Calculated properties

| Formula | Space group | System | Method | Remark | Result |
|---|---|---|---|---|---|
| double perovskite Ca2FeOsO6 | P21/c | Ta substituting for Os, 1 in 4 | r²SCAN | doubtful | total spin moment per cell 11 μB; largest single-site spin moment (m_max) 4.025 μB |
| NbPt6In | P4/mmm, no. 123 | Ti_Nb, 1 in every 4 substituted | rev-vdW-DF2 | - | density of states within about 0.4 eV of the Fermi energy 0.401 states/eV per atom |
| Mn3Ga4 | R-3m, no. 166 | (10-11)-oriented surface, film thickness 7.1 Å | PBEsol+DMFT | - | calculated band gap 0.00 eV |
| SrCuGe | I41md | (100) surface, 8.6 Å film | HSE | - | calculated band gap 0.00 eV |
| Pt5Ag4 | I4/mmm, no. 139 | (100)-oriented surface, film thickness 8.5 Å | r²SCAN | - | calculated band gap 0.00 eV |
| Nb3Se4 | P63/m, no. 176 | As_Nb, 1 in every 12 substituted | HSE | - | density of states within about 0.4 eV of the Fermi energy 0.284 states/eV per atom |
| InGaAl3Sb5 | R3m | (11-20) surface, 6.6 Å film | r²SCAN | - | surface energy γ 0.59 J/m2 |
| CoAgAl2 | Fm-3m, no. 225 | (110)-oriented surface, film thickness 8.5 Å | EAM (force field) | - | surface energy γ 1.05 J/m2 |
| TaFeGe | P63mc, no. 186 | (11-20)-oriented surface, film thickness 8.1 Å | PBEsol+DMFT | - | largest long-lived d-shell local moment in the paramagnetic state 2.270 μB; largest instantaneous d-shell moment m_inst 2.580 μB |
| ZrTiSn | I4/mmm | (100) surface, 7.9 Å film | HSE | - | total magnetic moment per atom 0.57 μB/atom |
| AuAg8 | - | thin film exposing the (110) face, approximately 12 Å thick, {100} in cubic notation, with copper replacing the outermost silver | HSE | - | vacuum work function 4.12 eV |
| Pu4As3P | Pm-3m, no. 221 | Zn_P, 1 in every 4 substituted | rVV10 | - | density of states within about 0.4 eV of the Fermi energy 2.494 states/eV per atom; spin polarization near the Fermi level 96.78 %; total spin moment per cell 82.95 μB; largest single-site spin moment (m_max) 4.805 μB |
| SrPtPdO6 | P312, no. 149 | - | GGA-PBEsol | - | incompressibility 97 GPa |
| Y6Pd3In22Sn2 | P1, no. 1 | pair in the close arrangement | r2SCAN+SOC | - | density of states within about 0.4 eV of the Fermi energy 0.367 states/eV per atom |
| MgRuIrGe | F-43m, no. 216 | Li_Mg, 1 in every 8 substituted | TM | doubtful: it includes the strain energy of another functional's geometry | energy of substitution 0.28 eV |
| HfNb2N3 | P-6m2, no. 187 | H_N (site 1 of 3), 1 in every 24 substituted | r2SCAN+D3(BJ)-ATM | - | energy of substitution 3.28 eV |